DFT results

Q: What does SevenNet-l3i5+D3(BJ) (machine-learned potential) give for HfSn$_4$Se$_{10}$ (P$\bar{3}$m1)?
A: The formation enthalpy is -0.57 eV per atom.

Task: estimate the r2SCAN+rVV10 result for VMoS$_2$Se$_2$ (C2/m).
Answer: D$_{calc}$ 5.374 g cm⁻³, average distance from each atom to its closest neighbor 2.407 Å, unit-cell parameter a 13.54 Å, unit cell dimension b 3.257 Å, c 5.653 Å and β (conventional cell) 113.8 degrees